{"compound": "ZnP₃Br₂", "space_group": "I4̄2d, no. 122", "method": "DFT (r2SCAN)", "magnetization M [μB per atom]": 0.0}
{"compound": "Si4Te5Se3", "space_group": "I-4c2", "method": "DFT (r2SCAN)", "magnetization M [μB per atom]": 0.0}
{"compound": "WMoO₆", "space_group": "P2₁, no. 4", "method": "r2SCAN+U", "magnetization M [μB per atom]": 0.0}
{"compound": "ScGaO₃", "space_group": "P6₃/mmc, no. 194", "method": "hybrid DFT (HSE06)", "magnetization M [μB per atom]": 0.0}
{"compound": "Cu3WO6", "space_group": "Pa-3", "method": "DFT (r2SCAN)", "magnetization M [μB per atom]": 0.0}
{"compound": "La4Si4O13", "space_group": "P-1", "method": "DFT (r2SCAN)", "magnetization M [μB per atom]": 0.0}
{"compound": "LaInS₂", "space_group": "R3̄m, no. 166", "method": "hybrid DFT (HSE06)", "magnetization M [μB per atom]": 0.0}
{"compound": "BeSnP2", "space_group": "P-4m2", "method": "r2SCAN+rVV10", "magnetization M [μB per atom]": 0.0}
{"compound": "Ti₇V₂Os₈Si₂", "space_group": "I4/mmm, no. 139", "method": "DFT (r2SCAN)", "magnetization M [μB per atom]": 0.0}
{"compound": "SrAgSn₃", "space_group": "I4mm, no. 107", "method": "DFT (r2SCAN)", "magnetization M [μB per atom]": 0.0}
{"compound": "Hf2N2Te", "space_group": "P21/m", "method": "DFT (r2SCAN)", "magnetization M [μB per atom]": 0.0}
{"compound": "Mg2Ti3O2N3", "space_group": "I4/mmm", "method": "DFT (r2SCAN)", "magnetization M [μB per atom]": 0.0}
{"compound": "ThPa₃NbV₄Si₃O₂₈", "space_group": "P1, no. 1", "method": "DFT (r2SCAN)", "magnetization M [μB per atom]": 0.0}
{"compound": "Mn5Ge3", "space_group": "I4/mcm", "method": "DFT (r2SCAN)", "magnetization M [μB per atom]": 0.0, "experimental value": "Mn5Ge3 (hexagonal Mn5Si3 (D8_8) type, P63/mcm): saturation moment per atom = 1.56 μB (earlier measurement)"}
{"compound": "AuTi₃Cl₅", "space_group": "Cm, no. 8", "method": "rev-vdW-DF2", "magnetization M [μB per atom]": 0.0}
{"compound": "Cs₂HfO₃", "space_group": "Cmcm, no. 63", "method": "r2SCAN+rVV10", "magnetization M [μB per atom]": 0.0}
{"compound": "LiMg₆Ni", "space_group": "I4/mmm, no. 139", "method": "DFT (r2SCAN)", "magnetization M [μB per atom]": 0.0}
{"compound": "NaCaOF", "space_group": "P4/mmm, no. 123", "method": "DFT (r2SCAN)", "magnetization M [μB per atom]": 0.0}
{"compound": "Ag₆Al₅Si₆BO₂₄", "space_group": "P2, no. 3", "method": "hybrid DFT (HSE06)", "magnetization M [μB per atom]": 0.0}
{"compound": "MgCdZn₃O₅", "space_group": "Pna2₁, no. 33", "method": "hybrid DFT (HSE06)", "magnetization M [μB per atom]": 0.0}
{"compound": "PdPtBi2", "space_group": "P-3m1", "method": "DFT (r2SCAN)", "magnetization M [μB per atom]": 0.0}
{"compound": "GaC₂H₆TeBr", "space_group": "P1, no. 1", "method": "r2SCAN+rVV10", "magnetization M [μB per atom]": 0.0}
{"compound": "Ca₂BiVO₆", "space_group": "Cmc2₁, no. 36", "method": "DFT (r2SCAN)", "magnetization M [μB per atom]": 0.0}
{"compound": "Ge9O17", "space_group": "P21", "method": "DFT (r2SCAN)", "magnetization M [μB per atom]": 0.0}